Simulation summary

We ran r2SCAN+rVV10 on MnGeF8 (C2/m) and found that its energy above competing phases is 28 meV/atom.